Cu4TiSe4 (space group I-42m) by r²SCAN with spin–orbit coupling (remark: The undoped crystal's own electrons and holes change the coefficient by 10 μV/K or more up to 10¹⁸ per cm³ at 900 K, and the second set's often at heavier doping and lower temperature too. Those values hang on the gap, and on giving electrons and holes the same relaxation time. r2SCAN usually makes a gap too narrow. HSE06 gives these bands a gap of 2.05 eV) → undoped conductivity over relaxation time (900 K) 0.0032 ×10¹⁸ per Ω m s
Cd5ZnO6 (space group C2/m), p-type transport by HSE06 with spin–orbit coupling → Seebeck coefficient at 300 K (doping 1e+18 per cm³) 736 μV/K, Seebeck coefficient at 300 K (doping 1e+19 per cm³) 538 μV/K, Seebeck coefficient at 300 K (doping 1e+20 per cm³) 344 μV/K, Seebeck coefficient at 300 K (doping 1e+21 per cm³) 166 μV/K
Ba2ZnSc(BO3)3 (space group P-1), T/K = 600 by r2SCAN → cubic forces at classical thermal displacements percent of harmonic 20, four phonon percent of heat carrying phonons scattering 16, tunnelling percent of conductivity 34
Hg2CdSe2S (space group Cmc21) by r²SCAN+rVV10 (remark: may be too low, without LO-TO splitting) → highest phonon frequency 280 cm-1